Computed values

DFT-HSE06 run on Cs3KHg2Cl8 (#164) finished: calculated minimum direct band gap = 4.47 eV, calculated electronic band gap E_g with SOC included = 4.41 eV, calculated minimum vertical band gap in the presence of SOC = 4.41 eV